Computed values

Compound; Symmetry; System; Functional; Remark; Result
HfSiC2; P3m1; under biaxial strain of +3% in the (0001) plane, other dimensions fixed; PW91; -; calculated smallest direct gap 0.998 eV
Hf2AlTiC4; Pmmm; +1% [100] uniaxial strain; PET-OMAD-S (machine-learned potential); -; volume 11.3 Å³ per atom
Li2CoGeO4; P2/m; -1% [010] uniaxial strain; PET-OMat-S (machine-learned potential); -; "energy relative to the unstrained cell 0.753 meV/atom; uniaxial stress, positive in tension -2.689 GPa"
SiGe3; P3m1; -; PBEsol; -; lowest optical phonon at the zone centre (negative if imaginary) 53.29 cm⁻¹
BaSO3; P21/m; on the lattice of PbSO3; HSE06@PBE; -; calculated smallest direct gap 5.756 eV
In2GeSiO7; Cm; -; PBEsol; -; energy of formation -1.99 eV per atom
Ge5SiN8; R-3m; +3% biaxial strain in the (0001) plane; PBE+D3(BJ); doubtful: it includes the strain energy of another functional's geometry; energy relative to the unstrained cell 21.45 meV/atom
SnSi3; R3m; -; LDA; -; calculated band gap 0.21 eV
argutite (GeO2); -; biaxial ε_∥ = +1%, (100) plane; MACE-MPA-0 (machine-learned potential); -; "energy relative to the unstrained cell 2.273 meV/atom; mean in-plane stress, positive in tension 3.741 GPa"
BaHgF2Cl2; R-3m; -; PET-MAD-S 1.6+D3(BJ) (machine-learned potential); -; energy of formation -2.19 eV per atom
TaMg; Pm-3m; -; PBE; "doubtful; without LO-TO splitting"; top optical phonon 273 cm⁻¹
Ba2SnTiO6; P4/mmm; -; PBEsol0; -; calculated band gap 4.29 eV